DFT results

r²SCAN+rVV10 predicts that OsBrCl6 [C2/c] has a distance to the next valence band of its spin of 0.00 eV. r2SCAN predicts that PdZrF6 [R-3] has an elastic constant (C15) of -5.2 GPa. r2SCAN predicts that In$_8$AgY$_2$ [P4/mmm, #123] has a field gradient Vzz (Y) of -0.90 ×10²¹ V/m², a field gradient's asymmetry (Y) of 0.00, a field gradient Vzz (Ag) of 0.97 ×10²¹ V/m² and a field gradient's asymmetry (Ag) of 0.00. r2SCAN gives InAu$_4$Mg [Cmmm, #65] a mean interband ε2 from 800 to 2500 nm of 32. r2SCAN predicts that PtNiY$_2$ [Pmn2$_1$, #31] has a states at Fermi level with spin-orbit coupling of 0.64 per eV per atom and a cohesive energy with spin-orbit coupling of 5.33 eV/atom. r²SCAN+rVV10 predicts that ScThI6 [P-31m] has a mean Bader basin volume (Sc) of 12.5 Å³, a mean Bader basin volume (Th) of 23.3 Å³ and a mean Bader basin volume (I) of 49.7 Å³. r²SCAN+rVV10 gives Re$_2$PdO$_8$ [P-3, #147] an elastic constant (C11) of 36.2 GPa, an elastic constant (C12) of 2.1 GPa, an elastic constant (C13) of 19.6 GPa, an elastic constant (C33) of 40.5 GPa, an elastic constant (C44) of 15.9 GPa and an elastic constant (C14) of -6.6 GPa. r2SCAN gives La3Ni2In3 [C2/m] a formation energy of -0.6 eV per atom.